According to r2SCAN+U, FeMgCuO3 (#129) has a density of 5.49 g/cm³, an energy above competing phases of 180 meV/atom and a states at Fermi level of 0.42 per eV per atom.
At the DFT-r2SCAN level, Mn3Nb4Ge (#139) shows a density of 7.81 g/cm³, an energy above competing phases of 113 meV/atom, a cohesive energy of 5.01 eV/atom and a states at Fermi level of 0.37 per eV per atom.
At the r2SCAN+U level, CrMnLiO4 (#152) shows a density of 4.29 g/cm³ and an energy above competing phases of -34 meV/atom.
According to DFT-r2SCAN, In4C3PH11F12 (#8) has a density of 3.57 g/cm³, an energy above competing phases of 48 meV/atom and a cohesive energy of 3.84 eV/atom.